At the r2SCAN level, a (100) surface slab of Au3 Bi2 Sb1 (approximately 14 Å in thickness, {11-20}-oriented in the parent hexagonal frame, arsenic in place of the outermost bismuth) shows a work function of 4.9 eV.

At the HSE06 level, the (001) surface of ZrCoGe (Pnma) (14.3 Å film) shows a work function of 3.4 eV.